Calculations on SiGe [C2/c] with r2SCAN yield a mean atomic volume of 19.6 Å3/atom.